Computed values

DFT-PBE predicts that a chalcopyrite CuGaS₂(110) slab (I4̄2d) (3.8 Å thick film) has an electron affinity of 3.7 eV. DFT-PBE gives a free-standing 2D crystal of Bi₃Cl₄O₄Y (remark: doubtful) an electron affinity of 4.2 eV. DFT-PBE gives a neutral S vacancy (site 3 of 5) in a sheet of W2MoS5Se (27-atom cell) (remark: doubtful) an electron affinity of 4.8 eV. DFT-PBEsol predicts that a rhombohedral CNNaO(112̄0) slab (R3m) (5.2 Å thick film) has an electron affinity of 1.5 eV. DFT-PBEsol gives a tetragonal CaLi₂O₄Si(100) slab (I4̄2m) (7.6 Å thick film) an electron affinity of 3.2 eV. DFT-PBE predicts that a tetragonal ordered Sc₀.₅Al₀.₅N(110) slab (P4/mmm) (17.2 Å thick film) has an electron affinity of 2.5 eV. DFT-PBEsol gives a hexagonal C₂SiZr(101̄0) slab (P6₃mc) (5.7 Å thick film) an electron affinity of 3.0 eV. vdW-DF-C09 gives the (111) surface plane of cuprite (Cu₂O) (10.0 Å thick film) an electron affinity of 4.4 eV. Measurements on Cu2O (cuprite, Pn-3m) find an electron affinity of 3.1 eV (300 K, approximate value). DFT-PBEsol gives a monoclinic AlGaIn₄N₆(010) slab (Cm) (10.2 Å thick film) an electron affinity of 4.5 eV. DFT-PBEsol gives a monoclinic ordered Ga₀.₅Al₀.₅As(010) slab (Cm) (4.0 Å thick film) an electron affinity of 3.8 eV. DFT-PBE predicts that a (010)-cut slab of O₅V₂ (thickness ≈ 12 Å, Se substituted for the outermost O) has an electron affinity of 5.3 eV. DFT-PBE predicts that a cubic AlSb(110) slab (F4̄3m) (6.6 Å thick film) has an electron affinity of 4.9 eV. Experimentally, it has an electron affinity of 3.6 eV (single crystal, (110) face, 300 K). DFT-PBEsol predicts that an orthorhombic ordered Ba₀.₅Ca₀.₅ZrO₃(100) slab (Imm2) (11.7 Å thick film) has an electron affinity of 1.7 eV. DFT (LDA) predicts that a tetragonal ordered Mg₀.₇₅Zn₀.₂₅S(110) slab (P4/mmm) (7.6 Å thick film) has an electron affinity of 4.2 eV. DFT (r2SCAN) predicts that the (11-20) surface of Ga2PSb (P3m1) (6.1 Å film) has an electron affinity of 4.7 eV. PW91 predicts that the (11-20) surface of MgTiNi2Bi2 (R3m) (8.6 Å film) has an electron affinity of 4.1 eV. RPBE+D3 predicts that a rhombohedral ordered Sn₀.₂₅Ge₀.₇₅(112̄0) slab (R3m) (hydrogen-terminated film, 8.3 Å thick) has an electron affinity of 3.6 eV. DFT-PBEsol predicts that the (101̄0) surface plane of cadmoselite (CdSe) (7.4 Å thick film) has an electron affinity of 4.4 eV. When CdSe (wurtzite, P63mc) is measured, the electron affinity is 4.95 eV (300 K). DFT-PBEsol predicts that an orthorhombic O₅Sn₂Zn(001) slab (Cmcm) (5.1 Å thick film) has an electron affinity of 6.0 eV. DFT-PBE predicts that the (001) surface of rock-salt AgCl (Fm-3m) (8.4 Å film) has an electron affinity of 4.4 eV. As measured, AgCl (Fm-3m) has an electron affinity of 3 eV. DFT (r2SCAN) gives the (001) surface of Na4SnS4 (P-421c) (10.4 Å film) an electron affinity of 3.6 eV. PBE0@PBE gives a rhombohedral AlInS₃(112̄0) slab (R3c) (12.6 Å thick film) an electron affinity of 4.4 eV. DFT-PBE gives the (100) surface of Au4N3F3 (C2) (17.9 Å film) an electron affinity of 5.8 eV. HSE06@PBE predicts that a tetragonal S₂Si(110) slab (8.0 Å thick film) has an electron affinity of 4.1 eV.